Computed values

According to harmonic transition-state theory on optB88-vdW//rev-vdW-DF2, AlBrI* → AlBr* + I* on the Al-terminated Al3Ti(110) surface (remark: the same calculation in rev-vdW-DF2 missed its lab check on barriers) has a log10 of the forward rate coefficient in s⁻¹ at 200 °C of 10.1, a log10 of the forward rate coefficient in s⁻¹ at 300 °C of 10.5, a log10 of the forward rate coefficient in s⁻¹ at 400 °C of 10.8 and a log10(k_rev/s⁻¹) at 300 °C, per site at unit coverages of 12.6.
According to transition-state theory on rev-vdW-DF2//r2SCAN+rVV10, the reaction O-H* + Ru(tmm)(CO)3 → O-Ru(CO)3(tmm·H)* (Ru(tmm)(CO)3 = tricarbonyl(trimethylenemethane)ruthenium) at a full inhibitor layer of bis(dimethylamino)dimethylsilane (bound by SiMe2(NMe2)2 + H* → SiC4H12N* + C2H7N; 2.0 per nm²) on β-Si3N4(0001) with surface group densities of 6.0 nm⁻² (OH) and 6.0 nm⁻² (NH) (surface cell area 1.50 nm², p = 10 Pa) (remark: not checked against measurements; a structure isn't fully relaxed; from a constrained structure, not a true saddle; the final products' energy is unknown; the slab has a lower form; with estimated vibrations) has a log10(r_net / s⁻¹) per site at 150 °C, competing reactions neglected of -46.8, a log10(r_net / s⁻¹) per site at 250 °C, competing reactions neglected of -38.0 and a log10(r_net / s⁻¹) per site at 350 °C, competing reactions neglected of -32.0.
At the transition-state theory on HSE06-D3(BJ)//r2SCAN+rVV10 level, the reaction O-H* + GaEt3 → O-GaEt2* + C2H6 (first ligand exchange) on hydroxylated rutile SnO2(110) (4.7 terminal OH nm⁻², 4.7 bridging OH nm⁻²) (slab model with a 1.29 nm² lateral cell) (remark: r2SCAN+rVV10 missed its lab check on barriers; other bonds change too; sensitive to the slab's thickness) shows a log10 of the rate constant in s⁻¹ from the adsorbed state at 100 °C of 7.8, a log10 of the rate constant in s⁻¹ from the adsorbed state at 200 °C of 8.8, a log10 of the rate constant in s⁻¹ from the adsorbed state at 300 °C of 9.5 and a log10 of the rate constant in s⁻¹ from the adsorbed state at 400 °C of 10.0.
According to r2SCAN+rVV10, a top Ga atom (originally bonded to 3 F and 2 O) carrying 3 HCOO (the surface has 3 F fewer) on fluorinated β-Ga2O3(010) with 11.6 F/nm² (periodic surface cell, 1.37 nm² in area) (remark: a state may be metastable; the surface is metastable, as it has a lower form) has a Bader atomic charge of Ga of 2.10 e, a total ligand charge from Bader analysis of -1.95 e, a distance the Ga atom is displaced outwards of 0.18 angstrom, a d_min(Ga–surface) of 1.88 angstrom and a Nb(Ga–surface), remaining of 3.